DFT results

Within r2SCAN, VSi [Amm2] (+1% uniaxial strain along [001], other dimensions held) is found to have a computed band gap of 0.00 eV. Within r2SCAN, TiMoN [I-4m2] is found to have a lattice constant a of 4.246 Å, a lattice constant c of 7.942 Å, a density of 7.323 g/cm³, a mean distance to the nearest neighbour of 2.093 Å, a shortest distance from Mo to its first shell of neighbours of 2.093 Å and a longest distance from Mo to its first shell of neighbours of 2.125 Å. Mg4SnSiO8 [P3m1] was studied in PBE, where its mean electron mass equals 0.43 electron masses. Within PBEsol, MgPd5P [P4/mmm] is found to have a computed band gap of 0.00 eV. Within SevenNet-0 (machine-learned potential), ScCu2InO4 [P2/m] (-3% strain applied along the [100] axis) is found to have a volume of 13.5 Å³ per atom. calcite-type scandium orthoborate ((11-20) biaxial strain, ε_∥ = +2%, ε_⊥ = 0) was studied in PBE (remark: doubtful), where its hole mass (harmonic mean over directions) equals 1.691 m_e. Within LDA, InGa3P4 [R3m] (+1.2% strain applied along the [1-100] axis) is found to have a hole mass (harmonic mean over directions) of 0.203 m_e, an energy relative to the unstrained cell of 1.202 meV/atom and a uniaxial stress, positive in tension of 1.516 GPa. Within PBE, LuInSi2O7 [C2] is found to have a volume of 12.7 Å³ per atom. HfZrSi2S8 [Pmm2] (pressure: 7.5 GPa) was studied in PBEsol, where its lattice constant a equals 3.326 Å, its lattice constant b equals 4.717 Å, its lattice constant c equals 13.47 Å, its density equals 4.575 g/cm³, its mean distance to the nearest neighbour equals 2.315 Å and its mean distance from the S site to its 2 nearest neighbours equals 2.335 Å. Within HSE06, Li2SnMoO6 [R-3] is found to have a computed smallest direct gap of 4.076 eV. Within PBEsol, In2AlGaO6 [Cm] (biaxial ε_∥ = +1.5%, (100) plane) is found to have a volume of 11.5 Å³ per atom. CsTiICl2 [P4/mmm] was studied in revPBE, where its density of states within about 0.2 eV of the Fermi level equals 0.835 states/eV per atom, its spin polarisation near the Fermi level equals 100 % and its largest spin moment on one atom equals 1.824 μB.